Simulation summary

Si dangling bond back-bonded to two Si and one O near the HfSiO4/Si(001) interface, 0.6 Å into the Si from interface 2, the lower (001) face of Si against HfSiO4, total charge 0, reaction: Si• + H2O → Si-OH + H / r2SCAN+rVV10 (remark: one path at one site in one model; the bonds that change differ from those named; the released atom ends up bonded, not free; the products have a lower arrangement; not checked against measurements) / energy of the final state relative to the neutral dangling bond alone and H2O in the gas: -0.73 eV
a Si dangling bond (backed by one Ge, one O and one Si) near the interface of HfO2/SiO2 on Si0.5Ge0.5(001) strained to Si, 0.7 Å into the Si0.5Ge0.5 from interface 1, the upper (001) face of Si0.5Ge0.5 against SiO2, total charge 0, reaction: Si• + H2O → Si-OH + H / LC-ωPBE (remark: one path at one site in one model; the released atom ends up bonded, not free; the products have a lower arrangement; not checked against measurements) / energy of the final state relative to the neutral dangling bond alone and H2O in the gas: 0.02 eV
Si dangling bond (backed by two O and one Ge) near the interface of SiO2 on Ge(001), 1.1 Å into the amorphous SiO2 from interface 2, total charge 0, reaction: Si• + H2O → Si-OH + H / r2SCAN+rVV10 (remark: one path at one site in one model; the released atom ends up bonded, not free; not checked against measurements) / energy of the final state relative to the neutral dangling bond alone and H2O in the gas: -1.01 eV
a Si dangling bond (backed by two O and one Si) near the interface of SiO2 on Si(110), 1.4 Å into the amorphous SiO2 from interface 1, total charge 0, reaction: Si• + H2O → Si-OH + H / RPBE (remark: one path at one site in one model; the released atom ends up bonded, not free; an end point may not be fully relaxed; not checked against measurements) / energy of the final state relative to the neutral dangling bond alone and H2O in the gas: -0.12 eV
an In dangling bond (backed by two P and one O) near the interface of Al2O3 on In-terminated InP(001), 0.4 Å into the InP from interface 2, the lower cation-terminated (001) face of InP against Al2O3, total charge 0, reaction: In• + H2O → In-OH + H / HSE06 (remark: one path at one site in one model; the released atom ends up bonded, not free; the products have a lower arrangement; not checked against measurements) / energy of the final state relative to the neutral dangling bond alone and H2O in the gas: 0.70 eV
silicon dangling bond back-bonded to three silicon atoms near the interface of HfO2 with Si(001), 0.7 Å into the Si from interface 2, the lower (001) face of Si against HfO2, total charge 0, reaction: Si• + H2O → Si-OH + H / LC-ωPBE (remark: one path at one site in one model; the released atom ends up bonded, not free; an end point may not be fully relaxed; the path dips below its end; not checked against measurements) / energy of the final state relative to the neutral dangling bond alone and H2O in the gas: -0.95 eV
Si dangling bond back-bonded to two Si and one O near the Al2O3/Si(001) interface, 0.6 Å into the Si from interface 1, the upper (001) face of Si against Al2O3, total charge 0, reaction: Si• + H2O → Si-OH + H / HISS (remark: one path at one site in one model; the released atom ends up bonded, not free; an end point may not be fully relaxed; not checked against measurements) / energy of the final state relative to the neutral dangling bond alone and H2O in the gas: -0.56 eV
Si dangling bond (two O neighbors and one Si neighbor) near the interface between SiO2 and Si0.75Ge0.25(110) pseudomorphically strained to Si, 1.4 Å into the amorphous SiO2 from interface 1, total charge 0, reaction: Si• + H2O → Si-OH + H / r2SCAN (remark: one path at one site in one model; the released atom ends up bonded, not free; an end point may not be fully relaxed; not checked against measurements) / energy of the final state relative to the neutral dangling bond alone and H2O in the gas: -0.97 eV